Calculated properties

Ta4C3 (R3m) by PBE+rVV10L -> N(E) within ~0.4 eV of E_F 0.299 states/eV per atom